First-principles data

Formula	Symmetry	System	Theory	Result
orthorhombic GaKRbF<sub>5</sub>	Pmmm	-	TM	volume 17.4 Å³ per atom
Au5Al	P4/mmm	on the lattice of Pt5Al	LAK	N(E) within ~0.2 eV of E<sub>F</sub> 0.249 states/eV per atom
cubic AlTi<sub>3</sub>C	Pm-3m	-	OFR2	enthalpy of formation -0.67 eV/atom
rhombohedral AlCu<sub>2</sub>Sr	R-3m	-	DFT-LDA	N(E) within ~0.2 eV of E<sub>F</sub> 0.473 states/eV per atom; avg. Fermi velocity v<sub>F</sub> 6.449 10⁵ m/s